Computed values

crystal, case, functional, remark, adsorption energy difference from the bare surface (positive if weaker) [eV]
CH2CH2OH adsorbed on Ru(0001) precovered with 2.5 acac per nm², "1.59 nm² cell, acac: acetylacetonate", optB88-vdW//rev-vdW-DF2, the same calculation in rev-vdW-DF2 missed its lab check on clean surfaces; the clean surface's cell may differ in width, 0.20
H2 on Rh(211) with 2.2 preadsorbed MeCp ligands per nm², 1.78 nm² cell, rev-vdW-DF2, this method missed its lab check on clean surfaces; an adsorbed state may be short-lived; it may split as it lands; the clean surface's cell may differ in width, 0.17
adsorbed Ir(PF3)4 on Ir(111) with preadsorbed N at 3.7 atoms/nm², 1.61 nm² cell, optB88-vdW//rev-vdW-DF2, the same calculation in rev-vdW-DF2 missed its lab check on clean surfaces; an adsorbed state may be short-lived; it binds differently on the clean surface, 0.21